{"compound": "MgPt2In3", "space_group": "No. 26", "method": "r2SCAN meta-GGA", "permittivity at 633 nm (ε1)": -7.4, "permittivity at 633 nm (ε2)": 20}
{"compound": "LuOs2Al10", "space_group": "Cmcm", "method": "r2SCAN meta-GGA", "bulk modulus [GPa]": 132}
{"compound": "Ba2N2F", "space_group": "No. 15", "method": "r2SCAN meta-GGA", "remark": "metallic, and in good metals electrons carry most of the heat", "bulk over shear modulus": 2.08, "longitudinal sound speed [km/s]": 3.63, "transverse sound speed [km/s]": 1.96, "mean sound speed [km/s]": 2.19, "Debye temperature [K]": 241, "minimum lattice thermal conductivity [W/(m K)]": 0.57}
{"compound": "ScReGe2", "space_group": "No. 55", "method": "r2SCAN meta-GGA", "formation energy [eV per atom]": -0.51}